Computed values

[r2SCAN+rVV10] a free-standing (111) film of 3 cation layers cut from polar orthorhombic (Pca21) HfO2, polar axis c, in-plane lattice relaxed, with areas as cut, bare (remark: not checked against measurements): spacing between cation layers 1 and 2 (counted from the polarization's positive face) = 3.014 Å, spacing between cation layers 2 and 3 (counted from the polarization's positive face) = 3.016 Å
[r2SCAN+rVV10] substrate-free Hf0.5Zr0.5O2 film with a thickness of 3 cation layers, cut parallel to the (111) plane of the polar Pca21 crystal, c as the polar axis, Hf and Zr alternating plane by plane, 4 O removed from each face of the 45 Å² slab cell with 2 F added for each one (remark: not checked against measurements; it may have no barrier to the lower form; only metastable): spacing between cation layers 1 and 2 (counted from the polarization's positive face) = 3.102 Å, spacing between cation layers 2 and 3 (counted from the polarization's positive face) = 3.130 Å
[r2SCAN+rVV10] substrate-free ZrO2 film with a thickness of 5 cation layers, cut parallel to the (111) plane of the polar Pca21 crystal, polarization along c, 1 OH⁻ adsorbed on the positive surface and 1 H⁺ on the negative surface per 46 Å² cell (remark: not checked against measurements): spacing between cation layers 1 and 2 (counted from the polarization's positive face) = 2.976 Å, spacing between cation layers 2 and 3 (counted from the polarization's positive face) = 2.959 Å, spacing between cation layers 3 and 4 (counted from the polarization's positive face) = 2.969 Å, spacing between cation layers 4 and 5 (counted from the polarization's positive face) = 2.954 Å